crystal & system & method & remark & overall reaction energy per atom removed [eV] \\
\hline
fluorinated (-111) surface of monoclinic HfO$_2$ with 18.3 F atoms per nm² & reaction Hf* + 4 F* + 2 SiCl4(g) → Hf vacancy + HfF2Cl2(g) + 2 SiFCl3(g) at a top Hf atom (originally bonded to 6 F; already out on the surface, 6.3 Å from its lattice site), on a reconstructed surface, cell area 1.31 nm² & ωB97M-V//r2SCAN+rVV10 & r2SCAN+rVV10 missed its lab check on which materials etch; the surface has many rebuilt forms, and lower ones may exist; the surface is metastable, as it has a lower form & 1.91 \\
β-ZrF$_4$ (-111) facet & reaction Zr* + 4 F* + 4 HCOOH(g) → Zr vacancy + Zr(HCOO)4(g) + 4 HF(g) at a top Zr atom (originally bonded to 6 F), surface unit cell of 1.80 nm² & HSE06-D3(BJ)//r2SCAN+rVV10 & r2SCAN+rVV10 missed its lab check on which materials etch & 3.31 \\
GaF$_3$(01-12) surface at its five-coordinated site & reaction Ga* + 3 F* + 2 Htfac(g) → Ga vacancy + GaF(tfac)2(g) + 2 HF(g) (tfac = trifluoroacetylacetonate) at a top Ga atom (originally bonded to 5 F), surface unit cell of 2.01 nm² & HSE06-D3(BJ)//r2SCAN+rVV10 & r2SCAN+rVV10 missed its lab check on which materials etch & 3.22 \\